An ordered monolayer of the carboxylic acid C19H38O2 (R-COOH → RCOO* + ½ H2, R = octadecyl) on clean ZrN(100) (1-molecule cell, 4.77 molecules/nm²) was studied in rev-vdW-DF2 (remark: this kind of calculation missed its lab check), where its monolayer thickness (top atom of the uncoated surface to top atom of the molecules, excluding H) equals 22.8 Å.